First-principles data

crystal; system; method; remark; result
surface reaction Ti(CH3)Cl2_ads → TiCl2_ads + CH3_ads at the N/Ti-terminated (100) surface of TiN; -; RPBE//rev-vdW-DF2; this method puts whole depositions too far uphill; reaction energy (each species adsorbed separately) 0.51 eV
gaseous ReO3Me; name: methyltrioxorhenium; binary-encounter-Bethe (BEB) theory on G0W0 levels//ωB97X-D3(BJ); not checked against measurements; "electron-impact ionization rate coefficient (Maxwellian electrons, kT = 2 eV) 1.1e-16 m³/s; electron-impact ionization rate coefficient (Maxwellian electrons, kT = 3 eV) 1.3e-15 m³/s; electron-impact ionization rate coefficient (Maxwellian electrons, kT = 5 eV) 1.1e-14 m³/s; electron-impact ionization rate coefficient (Maxwellian electrons, kT = 10 eV) 6.7e-14 m³/s"
CH3CHNCH3 adsorbed on Al/Cu-terminated η2-CuAl(001) (axes b < c < a); -; rev-vdW-DF2; -; "zero-point energy change on adsorption 0.04 eV; net Bader charge on the adsorbate -1.52 e; work function change on adsorption (one adsorbate per 1.23 nm²) -0.23 eV; highest harmonic wavenumber of the adsorbate 2981 cm-1"
a-GeSe2; reaction Ge-Se + HBr → Ge-Br + H-Se of one molecule with one Ge-Se bond, at the saddle point, site: 2.44 Å Ge–Se bond selected for low product energy, Ge coordinated by 2 Se, leaving Se by 2 Ge, angle to the bond 94°; r2SCAN+rVV10; "a learned potential made the glass; leaves out any barrier to the bond's final parting"; "Bader charge of the attacked Ge 0.75 e; Bader charge of the leaving Se -0.45 e; Bader charge of the molecule's Br -0.40 e; Bader charge of the transferred H 0.21 e"